Calculated properties

formula & space group & case & functional & calculated maximum gap around the Fermi energy [eV] & calculated HOMO-LUMO gap [eV] & measured \\
\hline
SnS$_2$ & Fd$\bar{3}$m, #227 & Si-on-Sn substitution, 12.5% Si & DD-RSH-CAM & 2.364 & 2.364 & SnS2 (P-3m1): band gap 2.22 eV (single crystal, n-type, grown by chlorine vapor transport) \\